Calculated properties

Ba4Ir3C5 [C2/m]; r2SCAN; hyperbolic window width ΔE 0.49 eV; CIELAB chroma 1; L* 65.4; a* (redness/greenness) -1; colour coordinate b* 1; plasma energy (minimum over polarisation directions) 0.49 eV
L10 IrMn; r2SCAN; hyperbolic window width ΔE 0.00 eV; CIELAB chroma 5; L* 84; a* (redness/greenness) -1; colour coordinate b* -4; plasma energy (minimum over polarisation directions) 4.20 eV
YAgAl2 [Cmcm]; r2SCAN; hyperbolic window width ΔE 0.00 eV; CIELAB chroma 3; L* 80; a* (redness/greenness) 0.00; colour coordinate b* 3; plasma energy (minimum over polarisation directions) 3.45 eV
Al3CuNb2 [R-3m, rhombohedral]; r2SCAN; hyperbolic window width ΔE 0.00 eV; CIELAB chroma 3; L* 77; a* (redness/greenness) 2; colour coordinate b* -2; plasma energy (minimum over polarisation directions) 1.90 eV
Ta5Ga3B [P63/mcm]; r2SCAN; hyperbolic window width ΔE 0.00 eV; CIELAB chroma 3; L* 78; a* (redness/greenness) -3; colour coordinate b* 2; plasma energy (minimum over polarisation directions) 2.55 eV
MoRuBe [Pnma]; r2SCAN+rVV10; hyperbolic window width ΔE 0.00 eV; CIELAB chroma 2; L* 84; a* (redness/greenness) 0.00; colour coordinate b* -2; plasma energy (minimum over polarisation directions) 2.13 eV
AlTh [Cmcm, orthorhombic]; r2SCAN; hyperbolic window width ΔE 0.00 eV; CIELAB chroma 3; L* 83; a* (redness/greenness) 0.00; colour coordinate b* -3; plasma energy (minimum over polarisation directions) 2.14 eV
In5Au2Mg4 [P2/m, monoclinic]; r2SCAN; hyperbolic window width ΔE 0.00 eV; CIELAB chroma 2; L* 93; a* (redness/greenness) 1; colour coordinate b* 1; plasma energy (minimum over polarisation directions) 5.85 eV
GaHf3N [Cmcm, orthorhombic]; r2SCAN; hyperbolic window width ΔE 0.00 eV; CIELAB chroma 4; L* 74.6; a* (redness/greenness) 0.00; colour coordinate b* 4; plasma energy (minimum over polarisation directions) 2.42 eV
Co3Sc2Si5 [Ibam, orthorhombic]; r2SCAN; hyperbolic window width ΔE 0.00 eV; CIELAB chroma 1; L* 73.3; a* (redness/greenness) 0.00; colour coordinate b* 1; plasma energy (minimum over polarisation directions) 2.24 eV
La3IrSn [Pnma]; r2SCAN; hyperbolic window width ΔE 0.00 eV; CIELAB chroma 6; L* 75; a* (redness/greenness) 3; colour coordinate b* 5; plasma energy (minimum over polarisation directions) 1.03 eV
Ni2LaCa [Amm2, orthorhombic]; r2SCAN; hyperbolic window width ΔE 0.00 eV; CIELAB chroma 0.0; L* 78; a* (redness/greenness) 0.00; colour coordinate b* 0.0; plasma energy (minimum over polarisation directions) 2.85 eV